wurtzite AlN, N–Ge defect pair (N_i–Ge_Al), charge -1, spin 1/2, about Cs symmetry, nucleus: Al with 4 N at 1.87 to 1.89 Å, 3.21 Å from the atom with the most spin, mean of 2 alike by HSE06 hybrid DFT (remark: this charge is never the stable one; the isotropic part lacks core polarization) → aluminum-27 A-tensor principal value closest to zero 6.65 MHz, intermediate-magnitude principal value of the ²⁷Al hyperfine tensor 7.08 MHz, ²⁷Al principal hyperfine constant Aii (largest in magnitude) 10.9 MHz
corundum (Al2O3), Ca–C defect pair (Ca_Al–C_Al), charge -3, spin 1/2, about C1 symmetry, nucleus: Al with 3 O at 1.77 to 1.86 Å and 1 C at 2.04 Å, 2.04 Å from the atom with the most spin by HSE06 hybrid DFT (remark: the isotropic part lacks core polarization) → aluminum-27 A-tensor principal value closest to zero 19.1 MHz, intermediate-magnitude principal value of the ²⁷Al hyperfine tensor 19.8 MHz, ²⁷Al principal hyperfine constant Aii (largest in magnitude) 30.7 MHz